DFT results

[r2SCAN+rVV10] KPrTe2(10-14) with a LiBr(110) overlayer: work of separation (WoS) = 0.375 J/m2, shortest film–substrate distance = 2.82 Å, interface dipole = 0.179 eV
[r2SCAN+rVV10] Cu2CdSnTe4(103) with a Cu2MgSiS4(010) overlayer: work of separation (WoS) = 0.263 J/m2, shortest film–substrate distance = 2.57 Å, interface dipole = 0.203 eV
[r2SCAN+rVV10] P4/nmm SmSF(001) on Fm-3m SnTe(111), fit 2: work of separation (WoS) = 0.354 J/m2, shortest film–substrate distance = 3.00 Å, interface dipole = 0.586 eV
[r2SCAN+rVV10] SnO2(100) with a Zn2PN3(100) overlayer: work of separation (WoS) = 0.606 J/m2, shortest film–substrate distance = 2.02 Å, interface dipole = -0.982 eV
[r2SCAN+rVV10] P63/mmc Ti3Al(10-10) on C2/c Li3TaO4(001) (remark: this method failed a lab check: work of separation): work of separation (WoS) = 2.34 J/m2
[r2SCAN+rVV10] Fm-3m Ac(111) on Pna21 BeSiN2(010) (remark: this method failed a lab check: work of separation): work of separation (WoS) = 2.31 J/m2
[r2SCAN+rVV10] Pb2O3(10-1) with a cubic CdS(110) overlayer: work of separation (WoS) = 0.882 J/m2, shortest film–substrate distance = 1.65 Å, interface dipole = -0.0873 eV
[r2SCAN+rVV10] monoclinic Ga2O3(100) with an AlO2H(100) overlayer: work of separation (WoS) = 0.595 J/m2, shortest film–substrate distance = 2.04 Å, interface dipole = -1.28 eV